With SevenNet-l3i5+D3(BJ) (machine-learned potential), we obtain for SnPtS4 (space group P2/m) a lowest zone-center optical phonon frequency (negative if imaginary) of 81.12 cm^-1.
With PBEsol, we obtain for Ni3Pd (space group #47) a lowest zone-center optical phonon frequency (negative if imaginary) of 125.4 cm^-1.
With SevenNet-0 (machine-learned potential), we obtain for TiCoCuAl (space group P4mm) a lowest zone-center optical phonon frequency (negative if imaginary) of 127.0 cm^-1.
With Stillinger-Weber (force field), we obtain for Cd5SSe2Te2 (space group R3m) a lowest zone-center optical phonon frequency (negative if imaginary) of 36.36 cm^-1.
With PBEsol, we obtain for AlCu2GaO4 (space group #58) a lowest zone-center optical phonon frequency (negative if imaginary) of 61.86 cm^-1, a mean clamped-ion dielectric constant of 5.773 and a polarization-averaged long-wavelength refractive index of 2.403.
Calculations on FeMnV2 (space group #123) with PBEsol yield a lowest zone-center optical phonon frequency (negative if imaginary) of 179.2 cm^-1.
Calculations on Cd4SSeTe2 (space group #160) with PBEsol yield a lowest zone-center optical phonon frequency (negative if imaginary) of 23.17 cm^-1.
Calculations on InN2Sc (space group #166) with PBEsol yield a lowest zone-center optical phonon frequency (negative if imaginary) of 103.6 cm^-1.
Calculations on AuCuSn2 (space group #164) with PBEsol yield a lowest zone-center optical phonon frequency (negative if imaginary) of 85.83 cm^-1.
With rigid-ion Morse (force field), we obtain for AlO3Sc (space group #12) a lowest zone-center optical phonon frequency (negative if imaginary) of 137.5 cm^-1.
With PET-OMat-S (machine-learned potential), we obtain for CMoW (space group #160) a lowest zone-center optical phonon frequency (negative if imaginary) of 122.0 cm^-1.
With PET-MAD-S 1.6 (machine-learned potential), we obtain for ThPd (space group Pnma) a lowest zone-center optical phonon frequency (negative if imaginary) of 38.12 cm^-1.
Calculations on FePd (space group R-3m) with PBE yield a lowest zone-center optical phonon frequency (negative if imaginary) of 111.1 cm^-1.
With PBEsol, we obtain for O4SiSn (space group #20) a lowest zone-center optical phonon frequency (negative if imaginary) of 60.80 cm^-1.
With PET-MAD-S 1.6 (machine-learned potential), we obtain for C6Ta5V (space group #12) a lowest zone-center optical phonon frequency (negative if imaginary) of 38.17 cm^-1.
With PET-MAD-S 1.6 (machine-learned potential), we obtain for TaNbAs2 (space group Imm2) a lowest zone-center optical phonon frequency (negative if imaginary) of 129.1 cm^-1.